First-principles data

* Tb2Ru3Ge5 (Ibam, No. 72): r²SCAN (remark: metallic, and in good metals electrons carry most of the heat) bulk over shear modulus 1.91, longitudinal sound speed 5.20 km/s, transverse sound speed 2.89 km/s, mean sound speed 3.21 km/s, Debye temperature 368 K, minimum lattice thermal conductivity 0.90 W/(m K)
* Au2TeSe (Cm, No. 8): r²SCAN+rVV10 (remark: metallic, and in good metals electrons carry most of the heat) bulk over shear modulus 2.76, longitudinal sound speed 2.13 km/s, transverse sound speed 1.05 km/s, mean sound speed 1.18 km/s, Debye temperature 121 K, minimum lattice thermal conductivity 0.28 W/(m K)
* Y2Ir4AlSn3 (P-4m2, No. 115): r²SCAN (remark: metallic, and in good metals electrons carry most of the heat) bulk over shear modulus 7.51, longitudinal sound speed 3.98 km/s, transverse sound speed 1.34 km/s, mean sound speed 1.52 km/s, Debye temperature 166 K, minimum lattice thermal conductivity 0.50 W/(m K)
* Zr4Ni3Ir (Pmm2, No. 25): r²SCAN (remark: metallic, and in good metals electrons carry most of the heat) bulk over shear modulus 4.14, longitudinal sound speed 4.82 km/s, transverse sound speed 2.06 km/s, mean sound speed 2.33 km/s, Debye temperature 269 K, minimum lattice thermal conductivity 0.75 W/(m K)
* γ-manganese tetraphosphide: r²SCAN bulk over shear modulus 1.13, longitudinal sound speed 8.74 km/s, transverse sound speed 5.56 km/s, mean sound speed 6.12 km/s, Debye temperature 747 K, minimum lattice thermal conductivity 1.9 W/(m K)
* WMnB (Pmma, No. 51): r²SCAN (remark: metallic, and in good metals electrons carry most of the heat) bulk over shear modulus 1.44, longitudinal sound speed 6.36 km/s, transverse sound speed 3.82 km/s, mean sound speed 4.23 km/s, Debye temperature 572 K, minimum lattice thermal conductivity 1.6 W/(m K)
* CaYZnAl (P4mm): r²SCAN (remark: metallic, and in good metals electrons carry most of the heat) bulk over shear modulus 1.48, longitudinal sound speed 4.94 km/s, transverse sound speed 2.94 km/s, mean sound speed 3.26 km/s, Debye temperature 336 K, minimum lattice thermal conductivity 0.72 W/(m K)
* Ba3SrSb2 (Immm, No. 71): r²SCAN+rVV10 (remark: metallic, and in good metals electrons carry most of the heat) bulk over shear modulus 1.75, longitudinal sound speed 3.14 km/s, transverse sound speed 1.79 km/s, mean sound speed 1.99 km/s, Debye temperature 171 K, minimum lattice thermal conductivity 0.31 W/(m K)
* W2Ga2Al7 (C2/m): r²SCAN (remark: metallic, and in good metals electrons carry most of the heat) bulk over shear modulus 2.20, longitudinal sound speed 5.46 km/s, transverse sound speed 2.91 km/s, mean sound speed 3.25 km/s, Debye temperature 384 K, minimum lattice thermal conductivity 0.99 W/(m K)
* Fe4Pt5Zn (P4/mmm): r²SCAN (remark: metallic, and in good metals electrons carry most of the heat) bulk over shear modulus 2.50, longitudinal sound speed 4.67 km/s, transverse sound speed 2.39 km/s, mean sound speed 2.67 km/s, Debye temperature 331 K, minimum lattice thermal conductivity 0.91 W/(m K)
* Ba2Zn4AlSi3 (P-4m2, No. 115): r²SCAN (remark: metallic, and in good metals electrons carry most of the heat) bulk over shear modulus 1.64, longitudinal sound speed 4.73 km/s, transverse sound speed 2.75 km/s, mean sound speed 3.05 km/s, Debye temperature 330 K, minimum lattice thermal conductivity 0.75 W/(m K)
* L12 AgAu3: r²SCAN (remark: metallic, and in good metals electrons carry most of the heat) bulk over shear modulus 6.03, longitudinal sound speed 3.21 km/s, transverse sound speed 1.18 km/s, mean sound speed 1.34 km/s, Debye temperature 154 K, minimum lattice thermal conductivity 0.46 W/(m K)
* Zr10AlSnSb4 (I422, No. 97): r²SCAN (remark: metallic, and in good metals electrons carry most of the heat) bulk over shear modulus 2.01, longitudinal sound speed 5.16 km/s, transverse sound speed 2.82 km/s, mean sound speed 3.15 km/s, Debye temperature 335 K, minimum lattice thermal conductivity 0.77 W/(m K)
* Bi2MgS4 (C2/m, No. 12): r²SCAN bulk over shear modulus 2.41, longitudinal sound speed 3.03 km/s, transverse sound speed 1.56 km/s, mean sound speed 1.75 km/s, Debye temperature 180 K, minimum lattice thermal conductivity 0.41 W/(m K)
* Ba2IrAgN (P4/mmm, No. 123): r²SCAN+rVV10 (remark: metallic, and in good metals electrons carry most of the heat) bulk over shear modulus 2.10, longitudinal sound speed 3.80 km/s, transverse sound speed 2.05 km/s, mean sound speed 2.29 km/s, Debye temperature 233 K, minimum lattice thermal conductivity 0.52 W/(m K)
* MgZn2Rh3O8 (R-3m, No. 166): r²SCAN (remark: metallic, and in good metals electrons carry most of the heat) bulk over shear modulus 2.80, longitudinal sound speed 6.51 km/s, transverse sound speed 3.20 km/s, mean sound speed 3.60 km/s, Debye temperature 484 K, minimum lattice thermal conductivity 1.5 W/(m K)
* Ga2SiTe (I-42d, No. 122): r²SCAN+rVV10 bulk over shear modulus 1.66, longitudinal sound speed 4.72 km/s, transverse sound speed 2.73 km/s, mean sound speed 3.03 km/s, Debye temperature 306 K, minimum lattice thermal conductivity 0.65 W/(m K)
* TiCuZn6 (P4/mmm, No. 123): r²SCAN (remark: metallic, and in good metals electrons carry most of the heat) bulk over shear modulus 2.11, longitudinal sound speed 4.91 km/s, transverse sound speed 2.64 km/s, mean sound speed 2.95 km/s, Debye temperature 366 K, minimum lattice thermal conductivity 0.98 W/(m K)
* La2Rh2Sn3 (C2/m, No. 12): r²SCAN (remark: metallic, and in good metals electrons carry most of the heat) bulk over shear modulus 2.86, longitudinal sound speed 3.95 km/s, transverse sound speed 1.93 km/s, mean sound speed 2.17 km/s, Debye temperature 225 K, minimum lattice thermal conductivity 0.53 W/(m K)
* Ba5Pd2In (I4/mcm, No. 140): r²SCAN (remark: metallic, and in good metals electrons carry most of the heat) bulk over shear modulus 2.46, longitudinal sound speed 2.56 km/s, transverse sound speed 1.31 km/s, mean sound speed 1.47 km/s, Debye temperature 130 K, minimum lattice thermal conductivity 0.25 W/(m K)
* BaCaVO(PO4)2 (P21/c): r²SCAN+U bulk over shear modulus 2.18, longitudinal sound speed 5.94 km/s, transverse sound speed 3.17 km/s, mean sound speed 3.54 km/s, Debye temperature 447 K, minimum lattice thermal conductivity 1.2 W/(m K)
* V2NiRh5 (I4/mmm, No. 139): r²SCAN (remark: metallic, and in good metals electrons carry most of the heat) bulk over shear modulus 1.75, longitudinal sound speed 6.62 km/s, transverse sound speed 3.77 km/s, mean sound speed 4.19 km/s, Debye temperature 529 K, minimum lattice thermal conductivity 1.4 W/(m K)
* SC16 gallium arsenide: r²SCAN bulk over shear modulus 1.32, longitudinal sound speed 4.91 km/s, transverse sound speed 3.01 km/s, mean sound speed 3.32 km/s, Debye temperature 358 K, minimum lattice thermal conductivity 0.80 W/(m K); vs lab value: GaAs (F-43m): longitudinal speed of sound 5.09 km/s (298 K), transverse speed of sound 3.35 km/s (single crystal, 300 K, piezoelectrically active shear mode), Debye temperature 350 K
* C4H5O4NS (P-1, No. 2): r²SCAN+rVV10 bulk over shear modulus 2.20, longitudinal sound speed 3.43 km/s, transverse sound speed 1.83 km/s, mean sound speed 2.04 km/s, Debye temperature 285 K, minimum lattice thermal conductivity 0.87 W/(m K)